compound, symmetry, system, method, remark, surface energy [J/m2]
BiInSe3, "Pnma, no. 62", "(100) face, 4.9 Å slab", DFT-PBEsol, -, 0.23
Zr4PtSi, "P4/mcc, no. 124", "(101) face, 4.2 Å slab", PET-MAD-S 1.6 (machine-learned potential), -, 1.84
GaAl2BN4, "I-4, no. 82", "(100) face, 6.3 Å slab", hybrid DFT (HSE06), doubtful: it includes the strain energy of another functional's geometry, 5.20
ordered Sr0.8Ca0.2O, "I4/m, no. 87", "(001) face, 10.1 Å slab", DFT (LDA), doubtful: it includes the strain energy of another functional's geometry, 0.71
CoCu8, "I4/mmm, no. 139", "(001) face, 3.6 Å slab", MEAM (force field), -, 1.39
La2Pd4InAl, "P-3m1, no. 164", "(10-10) face, 7.8 Å slab", MS1, doubtful: it includes the strain energy of another functional's geometry, 1.35
Co2NiAl, "I-4m2, no. 119", "(100) face, 3.6 Å slab", hybrid DFT (HSE06), doubtful: it includes the strain energy of another functional's geometry, 1.94
Na3Ca2TaO6, "Fddd, no. 70", "(001) face, 4.9 Å slab", optB88-vdW, doubtful: it includes the strain energy of another functional's geometry, 1.29
Ba2Ca3Ag2, C2/m, "(110) surface, 12.6 Å film", hybrid DFT (HSE06), doubtful: it includes the strain energy of another functional's geometry, 0.48
MgSnN2, Pna21, "(100) surface, 5.9 Å film", DFT (r2SCAN), -, 1.67
Au7Ag5, C2/m, "(010) surface, 4.3 Å film", DFT (r2SCAN), -, 1.12
ScAuAg, "I4mm, no. 107", "(110) face, 9.9 Å slab", PET-OMat-S (machine-learned potential), -, 1.02